First-principles data

SevenNet-0 (machine-learned potential) run on LiGaTi₂O₆ (space group P4/mmm, no. 123) finished: formation enthalpy = -2.14 eV per atom
RPBE run on zirconium monogermanide (ZrGe) (space group Cmcm, no. 63) finished: formation enthalpy = -0.56 eV per atom
PET-OMAD-S (machine-learned potential) run on ZrSi₂N₄ (space group P2₁/m, no. 11) finished: formation enthalpy = -1.24 eV per atom
DFT-PBEsol run on Au3Bi2Sn (space group C2/m) finished: formation enthalpy = 0.04 eV per atom
optB86b-vdW run on TiSnS3Se (space group P3m1) (remark: doubtful: it includes the strain energy of another functional's geometry) finished: formation enthalpy = -0.91 eV per atom
DFT-PBE run on ZrCrSi (space group Pnma) finished: formation enthalpy = -0.60 eV per atom
MACE-MPA-0 (machine-learned potential) run on ordered Nb₀.₅Ta₀.₅C (space group R3̄m, no. 166) finished: formation enthalpy = -0.59 eV per atom
DFT-r2SCAN run on Mn5Si3-type pentatantalum trisilicide (remark: doubtful: it includes the strain energy of another functional's geometry) finished: formation enthalpy = -0.54 eV per atom; vs experiment: Ta5Si3 (I4/mcm): formation enthalpy = -334.7 kJ/mol (298 K)